DFT results

Formula  Space group  System  Functional  Remark  Result
SnCo5Sr12Si12O42  P1  -  r²SCAN+U  the magnetic order is undecided  magnetization M 0.04 Bohr magnetons per atom
Sn5InNiY2  Amm2  -  r2SCAN meta-GGA  -  magnetization M 0.00 Bohr magnetons per atom
orthorhombic Bi2Se3(100) slab  -  -  r²SCAN+D4  -  surface energy σ 0.22 J m⁻²
Cr2O3  R-3c  neutral O vacancy  r²SCAN+U  -  net magnetic moment of the vacancy supercell relative to the pristine supercell 0.00 Bohr magnetons
CaMn2F6  P42/mnm  (101) surface  r2SCAN meta-GGA  -  surface energy σ 0.60 J m⁻²
In2Te5  C2/m  light: sun, lifetime: 1, gap: HSE06, bands: semilocal  a photovoltaic cell's simulation (drift-diffusion, with HSE06's gap and AMSET on r²SCAN's bands)  -  power conversion efficiency (PCE) under sunlight 8.5 %; PV cell open circuit voltage under solar irradiation 0.46 V; Jsc/Pin under sunlight 263 mA/W; fill factor (FF) under sunlight 69 %
Mg2TeSe  R3m  N_Se center  the study of a defect (r²SCAN+rVV10, against HSE06's band edges, with one trapped carrier's self-interaction removed)  -  ΔEf of the defect at midgap under optimal growth conditions for its formation 1.32 eV
Zr2Hf3N4  C2/m  N_i center  r2SCAN meta-GGA  -  binding energy (BE) of one additional N atom 3.81 eV; volume change on inserting one N atom -0.3 Å^3; Δμ_tot of the cell upon incorporation of a single N atom 0.00 Bohr magnetons
NaCsTe  P4/nmm  -  HSEsol  -  E_f -1.15 eV atom⁻¹
AgSi23O48  P1  -  r2SCAN meta-GGA  the magnetic order is undecided  magnetization M 0.04 Bohr magnetons per atom
Hf3Sc5N8(01-12) slab  R-3m  -  the study of adsorption in HSE06 (starting from r²SCAN's structures)  -  E_ads(O) from HSE06 -0.244 eV
florenskyite (FeTiP)  -  (100) surface, sites: 1  RPA, on RPBE's structures  -  ΔE_H* (RPA) -1.02 eV